First-principles data

PET-OMat-S (machine-learned potential) run on HfN (space group P63mc) finished: energy of formation = -1.42 eV/atom; vs measured: HfN (Fm-3m): formation enthalpy = -368.84 kJ/mol, or -1.9114 eV/atom (298 K)
SevenNet-0 (machine-learned potential) run on MgZnAl₄O₈ (space group F4̄3m) finished: energy of formation = -2.84 eV/atom